First-principles data

Calculations on a Ga atom (with a share of the trapped electrons; neighbours O at 1.88, 1.95 and 1.97 Å; nearest metal Ga at 2.42 Å; 1.38 Å from the defect) at an O vacancy with one H 2.1 Å away (charge -1; as H on metal; the missing O was bonded to 3 Ga; the metals nearest to the vacant site are Ga at 1.4 Å, Ga at 1.6 Å, Ga at 2.2 Å, Ga at 3.2 Å and Ga at 3.6 Å) in amorphous form of Ga$_2$O$_3$ with LAK on r2SCAN geometries (remark: such values missed their lab check; a learned potential made the glass; metals trap two of the electrons) yield a quadrupole coupling C_Q of ⁷¹Ga of -19.5 MHz and a field-gradient asymmetry η of 0.77.